Simulation summary

We ran SOGGA on InZnTi4C2 (space group P-6m2) and found that its density of states within about 0.2 eV of the Fermi level is 0.616 states/eV per atom.
We ran SG4 on nickel digermanide (space group Pnnm) and found that its density of states within about 0.2 eV of the Fermi level is 0.363 states/eV per atom.